DFT results

[r²SCAN] tetragonal HfTaAl6 (P4/mmm): volume per atom = 16.3 Å^3/atom
[r2SCAN+rVV10 with HSE06 band edges] HfSiO4(100)/Pb2OClF(001): valence band offset Ev(HfSiO4) − Ev(Pb2OClF) = -1.76 eV, conduction band offset Ec(HfSiO4) − Ec(Pb2OClF) = 2.19 eV
[r2SCAN+rVV10] Re(0001) on Ta-ended Ta2N(0001) (ε-Fe2N structure): W_sep = 6.04 J/m^2, work of adhesion (limited to the metal's work of cohesion) = 6.04 J/m^2, equilibrium contact angle = 28.0 deg, equilibrium interface separation deq = 2.19 Å
[r²SCAN] CdTe(001)–V interface: energy per unit interface area = 0.727 J/m^2
[r2SCAN+rVV10] Pm-3m TiIr3(100) on I-42m Cu2ZnGeSe4(001) (remark: this method failed a lab check: work of separation): W_sep = 2.95 J/m^2
[r²SCAN] MoZnAl2 (I4/mmm): r²SCAN work of adhesion Wad with MgO(001) = 0.43 J/m^2, wetting ratio on MgO(001) (r2SCAN) = 0.08
[r2SCAN+rVV10] R-3m PtCoO2(0001) on Fd-3m MgIn2S4(100): minimum interfacial distance = 2.24 Å, interface dipole barrier = -0.651 eV
[r2SCAN+rVV10] Im-3m Cr(111) on P63mc CdS(0001)B, fit 2 (remark: this method failed a lab check: work of separation): W_sep = 2.28 J/m^2